First-principles data

## single quintuple layer of Al$_{2}$SeTe$_{2}$ in the α-In$_{2}$Se$_{3}$ type with Te-Al-Se-Al-Te atomic sheets from the bottom, octahedral-metal form with centred middle anion (AbCaB), at the polar phase's lattice
PBEsol results
remark: not checked against measurements; the gap closes away from the polar form, so it's sensitive to the k-mesh
energy relative to the polar form: 419.85 meV per 5-atom cell